First-principles data

HSE06 run on α-silicon nitride, substitutional Ce on the Si site, Wyckoff position 6c, coordinated by 4 N at an average distance of 1.74 Å (remark: this charge state isn't settled) finished: shortest Ce–N bond length, q = -2 = 2.38 Å, off-center distance of the Ce dopant, charge state -2 = 2.25 Å